Compound & Symmetry & System & Method & Remark & Result \\
\hline
Ag$_{2}$CuPO$_{4}$ & No. 1 & neutral V$_\text{Ag}$ (5-fold site), 32-atom host supercell, chemical potentials taken from the elemental phases & DFT (PBEsol) & - & defect formation energy -0.02 eV \\
HfPtSi & No. 62 & As$_\text{Si}$, 1 out of 8 & r2SCAN+SOC & - & substitution energy 0.84 eV \\
Sc$_{3}$Pd$_{4}$Ag & No. 166 & Co$_\text{Pd}$ (next to 3 Ag, 6 Pd and 5 Sc), 1 out of 16 & r2SCAN+rVV10 & - & density of states within about 0.4 eV of the Fermi level 0.580 states/eV per atom \\
TaPd$_{3}$ & No. 59 & (0 0 1)-oriented surface, t$_{film}$ = 4.8 Å & optB88-vdW & - & work function 5.01 eV \\
LaRhP & No. 109 & (1 1 0)-oriented surface, t$_{film}$ = 5.8 Å & HSEsol+SOC & - & density of states within about 0.2 eV of the Fermi level 0.438 states/eV per atom \\
BaAu4As2 & C2/m & - & OFR2 & doubtful: it includes the strain energy of another functional's geometry & energy of formation -0.34 eV per atom \\
InSb & P42/mnm & (100) surface, 11.9 Å film & DFT (PBEsol) & - & surface energy 0.29 J/m² \\
MnSnSb2O8 & Cmmm & neutral Sn-on-Sb antisite, 24-atom cell, from the pure elements & r2SCAN meta-GGA & not the ground state; doubtful & defect formation energy -1.18 eV \\